Formula; Space group; Method; Density of states within about 0.2 eV of the Fermi level [states/eV per atom]; Mean Fermi velocity [10⁵ m/s]
L12 NbRu3; Pm-3m; PBEsol; 1.067; 4.977